Calculated properties

Q: What does PBEsol on HSE06 geometries give for Mg on In's site with added H (charge 0; 3.8 Å into the bixbyite In2O3 from the interface; nearest its centre are H at 1.1 Å, Mg at 1.1 Å and O at 1.4 Å) in a stack of amorphous-Al<sub>2</sub>O<sub>3</sub>/bixbyite-In<sub>2</sub>O<sub>3</sub>(001) stack (remark: atoms' shifts narrowly missed their lab check; one small model of the interface)?
A: The initial-state ΔBE(In 3d) due to the defect (avg. of 2 atoms, higher ΔBE of 2 site types 3.3 Å from defect center) is 0.12 eV, the defect-induced In 3d BE shift in the initial-state approximation (one atom, 3.4 Å from the defect center) is 0.02 eV, the defect-induced O 1s BE shift in the initial-state approximation (one atom, 3.5 Å from the defect center) is 0.00 eV, the defect-induced O 1s BE shift in the initial-state approximation (one atom, 3.6 Å from the defect center) is 0.04 eV, the defect-induced In 3d core-level binding energy shift (initial-state approximation, mean of 2 atoms at 3.9 Å from the defect centre) is -0.06 eV and the defect-induced In 3d core-level binding energy shift (initial-state approximation, mean of 2 atoms at 4.0 Å from the defect centre) is -0.13 eV.

Q: What does PBEsol on HSE06 geometries give for a Ga vacancy with added H (charge +1; spin moment 1 μB; 1.4 Å into the amorphous InGa3Zn2O8 from the interface; nearest its centre are In at 0.9 Å, O at 1.3 Å and H at 1.9 Å) in a stack of a-HfO<sub>2</sub>/a-InGa<sub>3</sub>Zn<sub>2</sub>O<sub>8</sub> stack (remark: atoms' shifts narrowly missed their lab check; one small model of the interface; includes a wider rearrangement of the stack; atoms move off their sites; the passivant doesn't stay bonded at the defect)?
A: The defect-induced In 3d BE shift in the initial-state approximation (one atom, 0.9 Å from the defect center) is 0.06 eV, the defect-induced O 1s BE shift in the initial-state approximation (one atom, 1.3 Å from the defect center) is 1.37 eV, the defect-induced O 1s BE shift in the initial-state approximation (one atom, 2.0 Å from the defect center) is 0.37 eV, the defect-induced initial-state O 1s binding-energy shift for one atom 2.4 Å from the defect center (lower-valued of 2 site types at that distance) is 0.13 eV, the initial-state O 1s BE shift due to the defect for the atom with the higher of 2 distinct values 2.4 Å from its center is 2.81 eV and the defect-induced O 1s BE shift in the initial-state approximation (one atom, 2.5 Å from the defect center) is -0.64 eV.